Task: estimate the PBEsol result for Ba12Sr3P2Te13 (Fmm2) (close pair) (remark: doubtful: the moment doesn't fit the electron count, so bands are partly filled on this k-mesh).
Answer: calculated widest band gap in the vicinity of the Fermi level 1.072 eV and calculated energy gap between occupied and unoccupied states 0.000 eV